Calculated properties

a collision-limit estimate on ωB97M(2)//PBE0-D3(BJ) gives the gas-phase reaction Ti(OMe)3(OSiMe3) → Ti(OMe)3 + OSiMe3 (remark: not checked against measurements) an upper-limit estimate of log10(k∞ / s⁻¹) at T = 200 °C of -31.3, an upper-limit estimate of log10(k∞ / s⁻¹) at T = 300 °C of -22.1 and an upper-limit estimate of log10(k∞ / s⁻¹) at T = 400 °C of -15.6. RPBE-D3//r2SCAN+rVV10 predicts that hexafluoroacetylacetone (enol) adsorbed on AlN(0001), with NH2 on three in four of the top Al atoms and NH3 on the rest (coverage 1.00 per nm², intact) (remark: not checked against measurements; the slab has an unscreened polarization field; at best metastable, as a reacted form is lower in r2SCAN+rVV10) has an adsorption energy (negative if bound) of -0.51 eV. ωB97X-D3(BJ) predicts that gaseous CCl4 (name: carbon tetrachloride) has a distance from central C to ligand Cl of 1.760 Å, a narrowest Cl–C–Cl angle of 109 degrees and a maximum Cl-C-Cl angle of 110 degrees. r2SCAN on r2SCAN+rVV10 geometries predicts that an F atom (bonded to C; one of 2 alike) of intact adsorbed CF2 on clean (111) surface of iridium (θ = 0.98 nm⁻²) has a net Bader charge of the fluorine atom in the ground state of -0.66 e, a Bader atomic charge q(F) in the core-hole final state, hole charge counted of 0.01 e and a core-hole-induced increase in the adsorbate's Bader electron count (overestimates CT) of 0.64. r2SCAN+rVV10 gives CF2 on hydroxylated bixbyite In2O3(111) with 3.4 bridging OH per nm² (undissociated, 0.56 molecules/nm²) (remark: electrons probably enter the slab's conduction band, so it's sensitive to the cell and method; a lower structure may have been missed; a bond of the surface opens) a d_min(C_ads-O_surf) of 1.33 Å and a largest change in d(C–F) from the free to the adsorbed molecule of 0.072 Å. r2SCAN ΔSCF on r2SCAN+rVV10 geometries predicts that an O atom (in C4H12NO3Si; bonded to 2 O) of the adsorbed product of the step O-SiMe2(NMe2)* + O3 → O-SiMe(NMe2)(CH2-OOOH)* (earlier: SiMe2(NMe2)2 binds at O-H and loses NMe2 as HNMe2) on (101) face of alpha-cristobalite SiO2 carrying 4.9 hydroxyls per square nanometre as single silanols (θ = 0.61 nm⁻²) (remark: not checked against measurements; the product may have lower forms; less sure, as electrons probably drifted into a level that the hole pulls down) has a core-level O 1s binding-energy shift (relative to O bonded to 2 O in gaseous O3) of -7.04 eV and a final-state (screening) part of the O 1s shift (relative to O bonded to 2 O in gaseous O3) of -2.38 eV. r²SCAN predicts that F on O's site in amorphous In-Ga-Zn oxide (In:Ga:Zn = 4:2:3) (charge +1, as a fluoride ion, with F bonded to Zn at 1.99 Å, In at 2.18 Å, In at 2.38 Å) (remark: a learned potential made the glass) has a highest harmonic LVM wavenumber of the defect in a rigid host of 365 1/cm and a Bader charge of that F of -0.78 e. B2GP-PLYP-D3(BJ)//ωB97X-D3(BJ) predicts that the electron-induced dipolar dissociation of gaseous VO2(OH) into O⁻ and VO(OH)⁺ (remark: not checked against measurements) has a thermochemical threshold Eth(0 K) of 12.76 eV. r2SCAN + T-matrix gives In incorporated on the B sublattice in c-boron arsenide (neutral charge state) (remark: not checked against measurements) a frequency of resonant phonon scattering of 2.8 THz. optB88-vdW//r2SCAN+rVV10 gives the reaction [C2H5S]* + Mo(CO)6 → [C2H5S]Mo(CO)5* + CO at a full inhibitor layer of ethanethiol (bound by EtSH → C2H5S* + ½ H2; 6.1 per nm²), less one molecule per cell, on bare tungsten(110) (supercell area of 1.48 nm²) (remark: not checked against measurements; other bonds change too) a final-state energy with products adsorbed, relative to reactants at infinite separation of -0.03 eV and an E(separated products) − E(separated reactants) of 0.00 eV. r2SCAN+rVV10//rev-vdW-DF2 predicts that the reaction SiFI3(a) → SiFI2(a) + I(a) on RhSi(011) in the MnP structure with Si termination (axes b < a < c) (remark: the same calculation in rev-vdW-DF2 missed its lab check; no saddle, as the path falls straight to the products) has a ΔE_max of the proposed path vs. adsorbed reactant of 0.03 eV and an apparent barrier along the proposed path, referenced to the gas-phase reactant of -0.89 eV. r2SCAN (VASP) gives Al on Au's site at the intrinsic stacking fault on (111) in Au in Fm-3m (remark: not checked against measurements) an E_seg at the site nearest the fault plane, negative for binding of -0.027 eV. optB88-vdW//r2SCAN+rVV10 predicts that the reaction PhSH → SPh* + H* (by S-H scission, on the surface's metal atoms; PhSH = benzenethiol) on TiN (100), bare (supercell area of 1.16 nm²) (remark: r2SCAN+rVV10 missed its lab check on barriers; a structure isn't fully relaxed) has an activation barrier from the adsorbed state of 0.39 eV and an apparent barrier (transition state vs. separated reactants) of -0.79 eV. r²SCAN predicts that an O atom (bonded to 2 In and 2 Ga at 1.94 to 2.22 Å) in amorphous oxide of In and Ga in the atomic ratio 2:1 (melt-quench model no. 1, without defects) (remark: such values missed their lab check; a learned potential made the glass) has a nuclear quadrupole coupling constant C_Q of ¹⁷O of -2.20 MHz and an asymmetry ηQ of the quadrupole coupling tensor of 0.22. GGA-PBEsol gives monoclinic HfO2 with a (011) twin boundary (remark: not checked against measurements; the cut leaves faces that lie above the crystal's plain ones; may depend on the cell's size) a separation energy of 2.86 J m-2. r2SCAN ΔSCF on r2SCAN+rVV10 geometries predicts that a Cl atom (bonded to Zr of the surface) of reacted HCl (split into Cl (on Zr) and H (on O)) on bare m-ZrO2(-111) surface (θ = 0.75 nm⁻²) (remark: not checked against measurements; other products may be lower) has a Cl 2p3/2 core-level shift with respect to H-bound Cl in gaseous HCl of -4.15 eV, a Cl 2p3/2 binding-energy shift excluding final-state relaxation, relative to Cl bound to H in gaseous HCl of -1.35 eV and a final-state contribution to the Cl 2p3/2 core-level shift relative to Cl bonded to H in gas-phase HCl of -2.80 eV.